Simulation summary

formula; symmetry; system; experiment; functional; result
NaBiTi2O6 (bismuth sodium titanate); R3, #146; at 4 GPa; -; SevenNet-0+D3(BJ) (machine-learned potential); H − H(P4mm) -28.53 meV/atom
Ag2CuSn; Pmm2, #25; -; -; DFT-PBE; atomic volume 17.9 Å3/atom
Mn5Si3; P6_3/mcm, #193; +2% [11-20] uniaxial strain; unstrained Mn5Si3 (P63/mcm): band gap = 0 eV (metallic, no gap); DFT-r2SCAN; computed band-gap energy 0.00 eV
Pt3IrSi4; Cm, #8; -; -; DFT-r2SCAN; atomic volume 14.8 Å3/atom